r²SCAN+rVV10 + transition-state theory with a kT/h prefactor predicts that a Si dangling bond (backed by two Si and one Ge, a centre of the Pb family) near the interface of SiO2 layer on Si0.5Ge0.5(001) strained to match silicon in-plane (0.9 Å into the Si0.5Ge0.5 from interface 1, total charge 0, reaction: Si-H + H2O → Si-OH + H2) (remark: one path at one site in one model; not checked against measurements) has a decadic logarithm of the ZPVE-corrected rate constant of the reverse reaction in s⁻¹ at 125 °C of -10.0 and a decadic logarithm of the ZPVE-corrected rate constant of the reverse reaction in s⁻¹ at 400 °C of -0.4.

r²SCAN + transition-state theory with a kT/h prefactor predicts that dangling bond on a silicon atom with two Si and one O nearest neighbors, in the vicinity of the HfSiO4/Si(001) interface (0.7 Å into the Si from interface 1, the upper (001) face of Si against HfSiO4, total charge +1, reaction: Si-H + H in a bond of the channel → bare Si + H2) (remark: one path at one site in one model; the same calculation in HSE06 missed its lab check) has a decadic logarithm of the ZPVE-corrected rate constant of the reverse reaction in s⁻¹ at 125 °C of 4.9 and a decadic logarithm of the ZPVE-corrected rate constant of the reverse reaction in s⁻¹ at 400 °C of 8.4.